DFT results

r2SCAN+rVV10 gives a C atom (in C3H9O2Si; bonded to 3 H and Si) of the adsorbed product of the step O-H* + SiMe(OMe)3 → O-SiMe(OMe)2* + MeOH on α-cristobalite SiO2(101) with 4.9 single silanols per nm² (coverage 0.61 per nm²) (remark: the product may have lower forms) a C–H bond length of 1.09 Å, a C–Si bond length of 1.84 Å and a perpendicular height above the outermost heavy atom of the adsorbate-free substrate of 2.4 Å.
r2SCAN+rVV10 predicts that a C atom (bonded to H, 2 C and Mg; C-C 1.40 to 1.43 Å, C-Mg 2.42 Å) of intact adsorbed MgCp2 on amorphous Al2O3 surface with F at an areal density of 7.2 atoms/nm² (coverage 0.90 per nm²) (remark: one small patch, and a learned potential made the glass; the surface is metastable, as it has a lower form; partly dissociated, with a bond stretched by over 18%; a bond of the surface opens) has a C–H bond length of 1.09 Å and a perpendicular height above the outermost heavy atom of the adsorbate-free substrate of 2.2 Å.